First-principles data

F-terminated α-Al<sub>2</sub>O<sub>3</sub>(0001) (15.3 F/nm²), ligand transfer F* + SiCl4 → Cl* + SiFCl3, which hands Cl to a top Al atom (originally bonded to 3 O and 3 F; already with 2 Cl in place of as many F), cell area 1.37 nm² | r2SCAN+rVV10 (remark: a surface atom is also pulled from its site; the product has a lower form) | length of the new Cl-Al bond in the product 2.08 Å